Crystal; Symmetry; Theory; Largest atomic moment [μB]; Magnetisation [T]; Lead of parallel spins over the best other order [meV per magnetic atom]
Cs1 Gd1 Se2; R-3m; GGA-PBE; 6.91; 0.00; -4